HSE06 predicts that NbMo4PtAl2 (space group Pm) has a near-Fermi-level density of states (DOS, window half-width ≈ 0.2 eV) of 0.468 states/eV per atom.
r²SCAN gives Mn2Ni3Ge (space group P63/mmc) a C13 of 97.93 GPa, a C33 of 320.0 GPa, a C44 of 54.97 GPa, a highest spin moment of any atom of 4.017 μB, a Poisson's ratio (Hill) of 0.292 and a longitudinal wave velocity of the polycrystalline aggregate of 5.730 km s⁻¹.